compound  symmetry  method  density of states within about 0.2 eV of the Fermi level [states/eV per atom]  spin polarisation near the Fermi level [%]  largest spin moment on one atom [μB]
RuCo2GeSi2  Amm2  r2SCAN  0.228  36.17  1.034
NpNi2  Fd-3m  LDA  2.141  59.10  2.950